{"compound": "C20H19ClN2O", "space_group": "P1", "method": "r2SCAN+rVV10", "effective mass of holes at an angle of 18° to [10−1] [m0]": 14, "effective mass of holes at an angle of 16° to [101] [m0]": 17}
{"compound": "ZrMoO4", "space_group": "C2/m", "method": "r2SCAN+U", "hole mass 10° off the c-axis [m0]": 1.5, "hole effective mass along the b axis [m0]": 4.0, "hole effective mass mh* at 10° from the (100) normal [m0]": 4.5}
{"compound": "Rb2HgSe2", "space_group": "Ibam", "method": "r2SCAN+rVV10", "a-axis hole mass mh,a [m0]": 1.8, "hole effective mass along the b axis [m0]": 2.6, "effective mass of holes in the c direction [m0]": 2.8}
{"compound": "monoclinic C2H6S2", "space_group": "P2_1/c", "method": "r2SCAN+rVV10", "a-axis hole mass mh,a [m0]": 2.3, "hole effective mass along the b axis [m0]": 8.7, "mh* (⊥ ab plane) [m0]": 11}
{"compound": "C14H17BF2N4", "space_group": "P-1", "method": "r2SCAN+rVV10", "effective mass of holes at an angle of 7° to [1−11] [m0]": 1.1, "hole effective mass at 12 degrees from the crystallographic a direction [m0]": 22}
{"compound": "orthorhombic V3SrO9", "space_group": "C222_1", "method": "r2SCAN meta-GGA", "hole effective mass along the b axis [m0]": 2.2, "effective mass of holes in the c direction [m0]": 6.2, "a-axis hole mass mh,a [m0]": 18}
{"compound": "orthorhombic CrNa2RbH6", "space_group": "Pnnm", "method": "r2SCAN meta-GGA", "hole effective mass along the b axis [m0]": 24}
{"compound": "hexagonal K3SiNO3F6", "space_group": "P6_3/mmc", "method": "r2SCAN meta-GGA", "ab-plane hole mass [m0]": 3.5}
{"compound": "Sc3CrO6", "space_group": "R-3", "method": "r2SCAN+U", "ab-plane hole mass [m0]": 4.8, "effective mass of holes in the c direction [m0]": 5.3}
{"compound": "orthorhombic HgAg2SiTe2Se2", "space_group": "Fmm2", "method": "r2SCAN+rVV10", "a-axis hole mass mh,a [m0]": 0.24, "hole effective mass along the b axis [m0]": 1.1, "effective mass of holes in the c direction [m0]": 5.2}
{"compound": "orthorhombic ordered BaSe0.75S0.25", "space_group": "Pmmm", "method": "r2SCAN+rVV10", "hole effective mass along the b axis [m0]": 0.59, "effective mass of holes in the c direction [m0]": 1.1, "a-axis hole mass mh,a [m0]": 1.1}
{"compound": "CsRb2LaCl6", "space_group": "R3", "method": "r2SCAN+rVV10", "ab-plane hole mass [m0]": 25, "effective mass of holes in the c direction [m0]": 28}